| Formula | Space group | Case | Theory | Remark | Result |
|---|---|---|---|---|---|
| CuAgCdGeSe2Te2 | P1 | +2% uniaxial strain along [010], other dimensions held | r2SCAN | - | strain energy per atom 2.134 meV/atom; stress along the uniaxial loading direction (positive for tension) 1.329 GPa |
| Ni3Au3Sn2 | Pm | +0.8% biaxial strain in the (001) plane | PET-OMat-S (machine-learned potential) | - | strain energy per atom 0.857 meV/atom; mean biaxial stress (tension positive) 1.045 GPa |
| ZnSe | P63mc | -1.6% uniaxial strain along [11-20] | PET-MAD-S 1.6+D3(BJ) (machine-learned potential) | - | strain energy per atom 1.569 meV/atom; stress along the uniaxial loading direction (positive for tension) -1.389 GPa |
| Ga2InPAs2 | P3m1 | +3% biaxial strain in the (0001) plane, other dimensions held | GFN1-xTB (tight binding) | - | strain energy per atom 17.97 meV/atom; mean biaxial stress (tension positive) 3.696 GPa |
| rutile GeO2 | - | +1% uniaxial strain along [100], other dimensions held | PET-OMat-S (machine-learned potential) | - | strain energy per atom 0.690 meV/atom; stress along the uniaxial loading direction (positive for tension) 2.406 GPa |
| ScHfNO2 | I212121 | +1% biaxial strain in the (001) plane | MACE-MPA-0 (machine-learned potential) | - | strain energy per atom 3.012 meV/atom; mean biaxial stress (tension positive) 3.862 GPa |
| TaNbMo8 | P4/m | +0.5% biaxial strain in the (100) plane | CHGNet 0.3.0 (machine-learned potential) | - | strain energy per atom 0.473 meV/atom; mean biaxial stress (tension positive) 0.892 GPa |
| D019 MoCo3 | P63/mmc | -2% uniaxial strain along [1-100] | EAM (force field) | - | strain energy per atom -50.29 meV/atom; stress along the uniaxial loading direction (positive for tension) 5.437 GPa |
| cubic TiS2 | Fd-3m | +2% biaxial strain in the (110) plane, other dimensions held | r2SCAN | - | strain energy per atom 5.483 meV/atom; mean biaxial stress (tension positive) 2.444 GPa |
| Ta2MoOs | Fm-3m | +1.5% biaxial strain in the (111) plane | PET-OMat-S (machine-learned potential) | - | strain energy per atom 9.136 meV/atom; mean biaxial stress (tension positive) 5.925 GPa |
| Mg2RhCuO6 | R3 | +1% uniaxial strain along [11-20] | r2SCAN | - | strain energy per atom 0.577 meV/atom; stress along the uniaxial loading direction (positive for tension) 1.975 GPa |
| Zr3Ru2Pt | P4/mmm | +3% biaxial strain in the (001) plane | r²SCAN-L | doubtful | strain energy per atom 17.89 meV/atom |